Simulation summary

| formula | space group | theory | mean imaginary part of the interband dielectric function from 800 to 2500 nm |
|---|---|---|---|
| Pd5TlSb | P4/mmm, No. 123 | r2SCAN meta-GGA | 51 |
| AgAu6Zn5 | Cmmm, No. 65 | r2SCAN meta-GGA | 25 |
| W2Co | I4/mcm, No. 140 | r2SCAN meta-GGA | 39 |
| CaPd2P | Pnma, No. 62 | r2SCAN meta-GGA | 19 |
| Sc4MgAgGa2 | R-3m | r2SCAN meta-GGA | 29 |
| Y2HfPt3Si4 | P-4m2, No. 115 | r2SCAN meta-GGA | 27 |
| SrRh2Ga3 | P6/mmm, No. 191 | r2SCAN meta-GGA | 28 |
| ScCu3Zn2 | P63/mmc | r2SCAN meta-GGA | 41 |
| Ti3TaGe2C2 | P3m1, No. 156 | r2SCAN meta-GGA | 30 |
| Ta3GaN | Cmcm | r2SCAN meta-GGA | 36 |
| La2ZrPt3Ge4 | P-4m2, No. 115 | r2SCAN meta-GGA | 25 |
| Rh2CrGa | P4/mmm, No. 123 | r2SCAN meta-GGA | 38 |